formula	case	theory	remark	result
α-cristobalite SiO2(101) with 4.9 single silanols per nm²	reaction O-SiMe2Cl* + O3 → O-SiMeCl(OOOMe)* (oxidant's insertion; following O-H* + SiMe2Cl2 → O-SiMe2Cl* + HCl; the grafted Si is bonded to one O of the surface), 1.63 nm² cell	rev-vdW-DF2//r2SCAN+rVV10	not checked against measurements	reactant adsorption energy (negative if bound) -0.07 eV; reaction energy ΔE, separated reactants → product -2.55 eV; energy of the product at the best site found, relative to the separated reactants -2.62 eV
Ge(111):H (1 H per top Ge)	etch step (*Ge)SiI3 + H2O(g) → *GeH + SiI3(OH)(g) (H2O breaking the last Si-Ge back bond), 1.25 nm² cell	r2SCAN+rVV10	not checked against measurements	E_ads of the reactant (negative if bound) -0.24 eV; E_rxn (non-interacting products minus non-interacting reactants) -0.31 eV; reaction energy from separated reactants to adsorbed products -0.71 eV; desorption energy of the gas-phase product 0.40 eV
(2×1) Si(100) with one fluorine atom chemisorbed on each atom of the surface dimers	etch step (*Si)2(*SiF)CF + HF(g) → (*Si)2CHF + *SiF2 (HF breaking the C-Si dimer bond; C in place of the reacting Si atom), 1.18 nm² cell	r2SCAN+rVV10	not checked against measurements	E_ads of the reactant (negative if bound) -0.43 eV